According to transition-state theory on rev-vdW-DF2 with r2SCAN+rVV10's prefactor, an isolated Ni atom on 2×1-reconstructed Si(100) with each dimer atom capped by one H (remark: the same calculation in r2SCAN+rVV10 missed its lab check on barriers; the adatom is metastable, as it's lower once it enters or rearranges the surface; it lies within the top layers, so is no ordinary adatom) has a site-to-site jump frequency per path along the second-easiest direction at 25 °C of 1.2e-10 s⁻¹, a site-to-site jump frequency per path along the second-easiest direction at 100 °C of 4.4e-06 s⁻¹, a site-to-site jump frequency per path along the second-easiest direction at 250 °C of 0.72 s⁻¹ and a site-to-site jump frequency per path along the second-easiest direction at 400 °C of 550 s⁻¹. At the DD-PBE0 on HSE06 geometries level, an In_{Hf} center in baddeleyite-type hafnium dioxide (charge 0, spin 1/2, about C1 symmetry, nucleus: In with 7 O at 2.09 to 2.49 Å, part of the defect, 2.49 Å from the atom with the most spin) (remark: a lower, rearranged state exists; the isotropic part lacks core polarization) shows an isotropic hyperfine coupling constant a_iso for ¹¹⁵In of -126 MHz and an anisotropic ¹¹⁵In hyperfine interaction constant b (A∥ = a + 2b) of 2.81 MHz. According to optB88-vdW//rev-vdW-DF2, the dissociation of adsorbed Ti(NH3)Cl2 into adsorbed Ti(NH2)Cl2 and H on the N/Ti-terminated TiN(100) surface (remark: this method puts whole depositions too far uphill) has an energy of reaction with all species adsorbed separately of -0.40 eV. According to DFT-r2SCAN, a Si dangling bond (backed by two N and one O) with P in place of the Si near the interface of Si4O5N2 on Si(001) (1.9 Å into the a-Si4O5N2 from interface 1) (remark: one site in one model; shallow levels aren't counted) has a stable charge state throughout the Si band gap of 0.00 e. According to r2SCAN+rVV10, the reaction Ru(tmm)(CO)3 → C7H5O3Ru* + H* (by C-H scission; Ru(tmm)(CO)3 = tricarbonyl(trimethylenemethane)ruthenium) on OH-covered Cu2O(100) (5.6 bridging OH per nm²), a model for native Cu oxide (supercell area of 1.43 nm²) has a dTS(H–O) of the bond formed in the reaction of 1.29 Å, a dTS(C–Cu) of the bond formed in the reaction of 1.95 Å, a dTS(C–H) of the bond cleaved in the reaction of 1.36 Å and a lower bound on the magnitude of the imaginary vibrational frequency at the transition state of 1046 1/cm. According to DFT-HSE06, an undercoordinated C site (three Si neighbors, one dangling bond) to which F has been added near the boundary between SiO2 and the polar planes of 4H-SiC (model 3) (depth 0.9 Å in the 4H-SiC, SiO2 on C-face (000-1), interface 2) (remark: one site in one model; this method missed its lab check) has an isotropic C-13 hyperfine parameter of the atom with the largest spin population, charge -1 of 183.5 MHz. According to ωB97M-V//ωB97X-D3(BJ), the gas-phase dissociation AlMe2(OSiMe3) → AlMe(OSiMe3) + CH3 (remark: not checked against measurements) has a ΔE_diss(0 K) of 3.64 eV. At the DFT-r2SCAN level, a self-supporting film (orientation (0001), thickness 1.71 nm) of elemental ruthenium [P63/mmc] (thickness: 8 atomic layers, top-side adsorbate: ordered O at 7.9 atoms/nm², temperature: 300 K, transport direction: [1-100]) (remark: not checked against measurements) shows a width-normalized ballistic conductance at ΔEF = -0.2 eV of 29.6 G₀/nm, a width-normalized ballistic conductance at ΔEF = -0.1 eV of 28.5 G₀/nm, a width-normalized ballistic conductance at ΔEF = +0.1 eV of 30.0 G₀/nm and a width-normalized ballistic conductance at ΔEF = +0.2 eV of 29.9 G₀/nm. At the DFT-r2SCAN level, an O atom (bonded to 3 Ga; 3.91 Å from the defect) at interstitial H (charge +1; as a hydroxyl; nearest metals Ga at 2.4 Å, Ga at 2.5 Å, Ga at 2.6 Å, Ga at 2.7 Å and Ga at 3.2 Å) in Ga2O3 (amorphous) (remark: such values missed their lab check; a learned potential made the glass) shows a ¹⁷O quadrupolar coupling constant C_Q of 4.94 MHz and an asymmetry parameter of the nuclear quadrupole interaction of 0.61. According to DD-PBE0, interstitial F in amorphous In-Ga-Zn oxide (In:Ga:Zn = 5:1:3) (at a site where it rests at charge -1 as a fluoride ion, with F bonded to In at 2.23 Å, In at 2.23 Å, Zn at 2.38 Å, Fermi level at the conduction band minimum, against ½F2) (remark: a learned potential made the glass; not checked against measurements; one site in one model) has a defect formation energy E^f[X^q] for q = -1 of -3.08 eV. At the DFT-r2SCAN level, an O atom (bonded to 1 In, 1 Ga and 1 Zn; 3.98 Å from the defect) at an O vacancy (charge +2; the missing O was bonded to 2 In and 2 Zn; nearest metals Zn at 1.8 Å, Zn at 2.1 Å, In at 2.3 Å, In at 2.7 Å and Ga at 3.3 Å) in amorphous In-Ga-Zn oxide (In:Ga:Zn = 2:1:1) (remark: not checked against measurements; a learned potential made the glass; includes a lasting rearrangement of the glass; without the cell's charged background, about 0.2 eV higher per unit of positive charge; with the core hole its sign may differ) shows an initial-state O 1s core-level shift (CLS) from the mean O binding energy in the defect-free film of -0.25 eV and a ΔEB(O 1s, initial state) with respect to the same site in the defect-free cell of -0.06 eV. According to r2SCAN molecular dynamics, one impact of a neutral 6.8 eV Xe atom on clean (111)-oriented platinum surface (angle to normal: 45°, impact parameters: 1.17 Å and 1.94 Å (two top-layer Pt atoms), slab temperature: 0 K) (remark: not checked against measurements; one trajectory, not a mean) has a kinetic energy of the reflected xenon atom of 3.65 eV, a Xe energy retention on reflection of 53.6 %, an off-normal exit angle of the reflected Xe projectile of 55 ° and an angle through which the reflected Xe projectile is deflected from its original direction of 82 °.